Calculated properties

According to r2SCAN, Ag2MgO2 in I-42d has a mean atomic volume of 13 Å³ per atom. According to r2SCAN, Fe3Pt2 in P4/mmm has a largest site-resolved magnetic moment of 3.31 μ_B, a saturation magnetic polarisation J<sub>s</sub> of 1.72 T, a magnitude of the spin polarization at the Fermi level of 60 % and an energy advantage of parallel spin alignment over the best alternative arrangement of 5 meV per magnetic atom. According to r2SCAN, Mn<sub>4</sub>Ti<sub>4</sub>N in No. 123 has a G of 69 GPa and an elastic modulus (E) of 170 GPa. At the the RPA on the bulk modulus (on r2SCAN's orbitals) level, Ba2LaTaO6 in Fm-3m shows a bulk modulus in the random-phase approximation of 140 GPa.